cubic Mn3Pt (Pm-3m) (+3% equibiaxial strain in (110), other strain components zero) was studied in PBEsol (remark: doubtful), where its net magnetic moment μ equals 0.30 μB/atom.
tetragonal Cs2MnCl4Br2 (I4/mmm) was studied in HSE06, where its net magnetic moment μ equals 0.33 μB/atom.
Within HSE06, cubic Co3Si (Pm-3m) (+1.5% equibiaxial strain in (111), other strain components zero) is found to have a net magnetic moment μ of 1.27 μB/atom.
tetragonal MnIrGa (I4mm) was studied in OFR2 (remark: not the ground state), where its net magnetic moment μ equals 0.46 μB/atom.